First-principles data

Compound	Symmetry	System	Functional	Remark	ΔE relative to the R3m ordered structure (29% unlike pairs) [meV per atom]
Sn3Si4Ge7	R3m	R3m chemical order, 14% hetero-pairs	GFN1-xTB (tight binding)	-	9.800
MgPb3SnTe5 (magnesium lead tin telluride)	R3m	R3m chemical order, 7% hetero-pairs	MACE-MPA-0 (machine-learned potential)	-	4.946
In4Al3Sb7 (indium aluminum antimonide)	R3m	R3m chemical order, 14% hetero-pairs	DFT (PBEsol)	-	0.677
Ge5SSe3Te	R3m	R3m chemical order, 7% hetero-pairs	BLYP	doubtful: it includes the strain energy of another functional's geometry	0.340